Simulation summary

Formula & System & Theory & Remark & Result \\
\hline
freestanding (111)-oriented ZrO$_2$ thin film 6 cation layers thick, cut from the ferroelectric orthorhombic Pca2_1 phase & polar axis c, 1×2 cell, with 2 × (OH⁻ added on the positive face and H⁺ added on the negative face) per 92 Å² cell & one-shot HSE06 on r2SCAN+rVV10 orbitals and geometries & not checked against measurements; sensitive to the arrangement of H; the k-mesh can miss a band edge & ionization potential E$_{vac}$ − E$_{VBM}$ at the positively polarized surface 7.24 eV; ionization potential of the negatively polarized surface 6.98 eV; χ (P⁺ surface) 1.84 eV; electron affinity (negative polarization face) 1.58 eV; computed energy band gap (counting any surface states) 5.40 eV \\
slab model of the monoclinic HfO$_2$ (111) surface (P21/c, free-standing, 4 cation layers) & bare & r2SCAN+rVV10 & the same calculation in HSE06 missed its lab check; the k-mesh can miss a band edge & depth of the bulk valence band maximum below the average of the two surface vacuum levels 7.38 eV \\